Calculated properties

At the r2SCAN level, orthorhombic LaScAs2Te2 in Pmn21, #31 shows an orientationally averaged effective hole mass (harmonic average) of 0.480 mₑ and a mixing enthalpy with respect to Pnma ScAsTe and Pnma LaAsTe of 16.32 meV per atom. According to HSE06, tetragonal CdHgZn2Te4 in I-4, #82 has an orientationally averaged effective hole mass (harmonic average) of 0.189 mₑ and a mixing enthalpy with respect to I-42d HgZnTe2 and I-42d CdZnTe2 of 0.572 meV per atom. At the LDA level, trigonal Ti2SnO6 in P-31m, #162 shows an orientationally averaged effective hole mass (harmonic average) of 1.221 mₑ. According to BLYP, Ge5Si in P21 has an orientationally averaged effective hole mass (harmonic average) of 0.260 mₑ. At the r2SCAN+rVV10 level, a sheet of NiCl2 in P63mc (1 layer) shows an orientationally averaged effective hole mass (harmonic average) of 0.818 mₑ and a max. atomic spin moment ms of 1.595 Bohr magnetons. According to r2SCAN, monoclinic Hf3ZrPt4Al2Bi2 in C2, #5 has an orientationally averaged effective hole mass (harmonic average) of 0.508 mₑ and a mixing enthalpy with respect to I-42d Zr2Pt2AlBi and I-42d Hf2Pt2AlBi of -0.169 meV per atom. At the vdW-DF-cx level, rhombohedral CaMgP2Se6 in R3, #146 shows an orientationally averaged effective hole mass (harmonic average) of 1.159 mₑ. According to HSE03, triclinic B5P2AsBi2 in P1, #1 has an orientationally averaged effective hole mass (harmonic average) of 0.350 mₑ, a G_Hill of 116.5 GPa, an isotropic Young's modulus in the Voigt–Reuss–Hill (VRH) scheme of 268.2 GPa, a frequency of the highest optical mode at Γ in the computed cell of 758.9 cm-1, a Poisson's ratio νH in the Hill approximation of 0.151 and a longitudinal sound velocity vl (polycrystalline) of 6.467 km/s. At the PBEsol level, monoclinic K2MgZrSe4 in P2/m, #10 shows an orientationally averaged effective hole mass (harmonic average) of 0.420 mₑ, a G_Hill of 24.25 GPa, an isotropic Young's modulus in the Voigt–Reuss–Hill (VRH) scheme of 60.91 GPa, a frequency of the highest optical mode at Γ in the computed cell of 261.6 cm-1, a Poisson's ratio νH in the Hill approximation of 0.256 and a longitudinal sound velocity vl (polycrystalline) of 4.231 km/s. According to vdW-DF2, Sr3Ga2O6 in I4/mmm has an orientationally averaged effective hole mass (harmonic average) of 1.157 mₑ. At the PBEsol level, ZrRhAs in F-43m shows an orientationally averaged effective hole mass (harmonic average) of 0.367 mₑ, a G_Hill of 62.35 GPa, an isotropic Young's modulus in the Voigt–Reuss–Hill (VRH) scheme of 165.9 GPa, a second-order elastic constant C11 of 227.6 GPa and a second-order elastic constant C12 of 130.9 GPa. According to r2SCAN, rhombohedral Ca4MgTe5 in R-3m, #166 has an orientationally averaged effective hole mass (harmonic average) of 0.396 mₑ.